Simulation summary

Task: estimate the PET-OMat-S (machine-learned potential) result for intermetallic Ti2PtAg (P4/mmm, No. 123).
Answer: formation energy -0.4 eV/atom